DFT results

When monoclinic MoWLu2N6 (No. 7) is calculated with r2SCAN+rVV10, the ε(0) is 46.
We ran DFT-r2SCAN on triclinic BaSbO3 (No. 2) and found that its ε(0) is 32.
When PbGe2Br3Cl3 (P1) is calculated with r2SCAN+rVV10, the ε(0) is 22.
We ran DFT-r2SCAN on hexagonal NaC4N3 (No. 182) and found that its ε(0) is 4.
When BaB2O4 (Pbcn) is calculated with DFT-r2SCAN, the ε(0) is 7. In the lab, BaB2O4 (β, R3c) shows a static permittivity of 6.7 (in the basal plane, constant stress).
When tetragonal AlNaSiS4 (No. 82) is calculated with DFT-r2SCAN, the ε(0) is 7.
We ran r2SCAN+rVV10 on HfS2 (Pnma) and found that its ε(0) is 26. Experimentally, HfS2 (CdI2 type, P-3m1) has a static permittivity of 20.5 (in the basal plane, 298 K, infrared reflectance).
When tetragonal V2O5 (No. 85) is calculated with DFT-r2SCAN, the ε(0) is 32. Experiment gives V2O5 (Pmmn) a static permittivity of 13.84.
We ran DFT-r2SCAN on rhombohedral ZrPbBa2O6 (No. 148) and found that its ε(0) is 31.
When BiHg2BeF7 (P-1) is calculated with DFT-HSE06, the ε(0) is 14.
We ran DFT-r2SCAN on La3CuSnSe7 (P63) and found that its ε(0) is 17.
We ran r2SCAN+rVV10 on monoclinic BeNaF3 (No. 9) and found that its ε(0) is 4.
We ran DFT-r2SCAN on tetragonal AlPS4 (No. 112) and found that its ε(0) is 5.
We ran DFT-r2SCAN on rhombohedral ReTaO6 (No. 146) and found that its ε(0) is 98.
When monoclinic Al2NaSe3I (No. 8) is calculated with r2SCAN+rVV10, the ε(0) is 7.
When TlBaI3 (P4/nmm) is calculated with r2SCAN+rVV10, the ε(0) is 12.